Q: What does HSE give for the strontium gold arsenide Sr$_2$AuAs in Fm$\bar{3}$m, no. 225?
A: The lowest optical phonon at the zone centre (negative if imaginary) is 62.82 cm⁻¹.